With r2SCAN, we obtain for Zr$_{3}$Nb$_{2}$Sn$_{3}$ [P6$_{3}$/mcm] a zirconium 4d density of states at the Fermi energy per eV per zirconium atom of 0.93, a niobium 4d density of states at the Fermi energy per eV per niobium atom of 1.00, a tin 5s density of states at the Fermi energy per eV per tin atom of 0.015 and a tin 5p density of states at the Fermi energy per eV per tin atom of 0.061.

Calculations on LaAg4Zn2 [I4/mmm] with r2SCAN yield a lanthanum 5d density of states at the Fermi energy per eV per lanthanum atom of 1.19, a lanthanum 4f density of states at the Fermi energy per eV per lanthanum atom of 0.15, a silver 4d density of states at the Fermi energy per eV per silver atom of 0.042 and a zinc 3d density of states at the Fermi energy per eV per zinc atom of 0.006.

Calculations on Ca$_{2}$PdAg [Fm-3m] with r2SCAN yield a calcium 3d density of states at the Fermi energy per eV per calcium atom of 0.49, a palladium 4d density of states at the Fermi energy per eV per palladium atom of 0.087 and a silver 4d density of states at the Fermi energy per eV per silver atom of 0.019.

Calculations on Sc$_{2}$RuGa [P4/mmm] with r2SCAN yield a scandium 3d density of states at the Fermi energy per eV per scandium atom of 0.40, a ruthenium 4d density of states at the Fermi energy per eV per ruthenium atom of 0.20, a gallium 4s density of states at the Fermi energy per eV per gallium atom of 0.019 and a gallium 4p density of states at the Fermi energy per eV per gallium atom of 0.31.

With r2SCAN, we obtain for Ga$_{2}$Ti$_{5}$N$_{3}$ [R-3m] a gallium 4s density of states at the Fermi energy per eV per gallium atom of 0.008, a gallium 4p density of states at the Fermi energy per eV per gallium atom of 0.14, a titanium 3d density of states at the Fermi energy per eV per titanium atom of 0.96 and a nitrogen 2p density of states at the Fermi energy per eV per nitrogen atom of 0.12.

With r2SCAN, we obtain for Ba2Mg5In5 [Pmmm] a barium 5d density of states at the Fermi energy per eV per barium atom of 0.65, an indium 5s density of states at the Fermi energy per eV per indium atom of 0.079 and an indium 5p density of states at the Fermi energy per eV per indium atom of 0.47.

Calculations on La$_{7}$Co$_{2}$Ga$_{2}$ [Cmmm] with r2SCAN yield a lanthanum 5d density of states at the Fermi energy per eV per lanthanum atom of 0.86, a lanthanum 4f density of states at the Fermi energy per eV per lanthanum atom of 0.097, a cobalt 3d density of states at the Fermi energy per eV per cobalt atom of 0.29, a gallium 4s density of states at the Fermi energy per eV per gallium atom of 0.027 and a gallium 4p density of states at the Fermi energy per eV per gallium atom of 0.40.

Calculations on La$_{5}$Au$_{2}$N$_{2}$ [Ima2] with r2SCAN+rVV10 yield a lanthanum 5d density of states at the Fermi energy per eV per lanthanum atom of 0.81, a lanthanum 4f density of states at the Fermi energy per eV per lanthanum atom of 0.070, a gold 5d density of states at the Fermi energy per eV per gold atom of 0.075 and a nitrogen 2p density of states at the Fermi energy per eV per nitrogen atom of 0.063.

Calculations on Ni$_{2}$RuRh [Cm] with r2SCAN yield a nickel 3d density of states at the Fermi energy per eV per nickel atom of 0.97, a ruthenium 4d density of states at the Fermi energy per eV per ruthenium atom of 1.08 and a rhodium 4d density of states at the Fermi energy per eV per rhodium atom of 0.84.

With r2SCAN, we obtain for ScHf$_{5}$Zn$_{6}$ [Immm] a scandium 3d density of states at the Fermi energy per eV per scandium atom of 1.01, a hafnium 5d density of states at the Fermi energy per eV per hafnium atom of 0.89 and a zinc 3d density of states at the Fermi energy per eV per zinc atom of 0.012.

With r2SCAN, we obtain for ZrTa$_{2}$W [P4/mmm] a zirconium 4d density of states at the Fermi energy per eV per zirconium atom of 1.12, a tantalum 5d density of states at the Fermi energy per eV per tantalum atom of 1.21 and a tungsten 5d density of states at the Fermi energy per eV per tungsten atom of 0.98.

With r2SCAN, we obtain for Ca$_{3}$Fe$_{4}$Ge$_{4}$ [I-43m] a calcium 3d density of states at the Fermi energy per eV per calcium atom of 0.24, an iron 3d density of states at the Fermi energy per eV per iron atom of 1.21, a germanium 4s density of states at the Fermi energy per eV per germanium atom of 0.014 and a germanium 4p density of states at the Fermi energy per eV per germanium atom of 0.37.